Computed values

Calculations on CdIn2GeN4 (I-42m) with the Bethe-Salpeter equation for an X-ray absorption spectrum (on r2SCAN's bands) yield a σ_abs at the first N K-edge XAS peak (BSE) of 2.22 Mb. With r2SCAN, with HSE06's ε∞, we obtain for monoclinic Gd₂O₃ a highest Γ-point phonon frequency including LO–TO splitting of 616 cm-1 and a Δn(0) of 1.26. Calculations on Sn₂Ir₂Ca₃ (No. 57) with r2SCAN+rVV10 yield a total magnetic moment per atom of 0.0 μB/atom. With r2SCAN meta-GGA, we obtain for MnCo3B4 (Pm) a G-modulus of 142 GPa and an elastic modulus of 363 GPa. Calculations on breyite (CaSiO3) (P-1) with r2SCAN meta-GGA yield a maximum directional lattice thermal conductivity at room temperature from the Boltzmann transport equation with r2SCAN of 3.69 W/mK. With r2SCAN meta-GGA, we obtain for CdHgSeS (001) (No. 24) a surface energy of 0.2 J m-2. With G0W0 from r2SCAN, we obtain for Bi3AsTe6 (R3m) a calculated Eg,dir − Eg (G0W0, no excitonic effects) of 0.00 eV. With r2SCAN meta-GGA, we obtain for V₄O₉ (No. 62) a formation energy from the elements of -2.6 eV atom⁻¹.